DFT results

With r2SCAN, we obtain for NdMg12 (I4/mmm) an interband ε2 (3 eV) of 6.1 and an interband ε2 (5 eV) of 1.1. With r²SCAN+rVV10, we obtain for C10H6N4O5Zn (P-1) an electrons per atom (filled shells, Zn 3d) of 9.9, a band centre from the valence band top (filled shells, Zn 3d) of -5.42 eV, an electrons per atom (filled shells, C 2p) of 2.3, a band centre from the valence band top (filled shells, C 2p) of -5.84 eV, an electrons per atom (filled shells, O 2p) of 4.8 and a band centre from the valence band top (filled shells, O 2p) of -4.29 eV. Calculations on Zr3CrCo8 (R3m) with r2SCAN yield a field gradient Vzz (Cr) of 0.27 ×10²¹ V/m², a field gradient's asymmetry (Cr) of 0.00, a quadrupole coupling size (Cr) of 0.974 MHz and a highest NQR line (Cr) of 0.487 MHz. With r²SCAN+rVV10, we obtain for C10H10ClCrNO3 (P-1) an elastic constant (C44) of 6.3 GPa, an elastic constant (C55) of 12.1 GPa, an elastic constant (C66) of 9.3 GPa, an elastic constant (C14) of -3.3 GPa, an elastic constant (C15) of -4.0 GPa and an elastic constant (C16) of -5.6 GPa.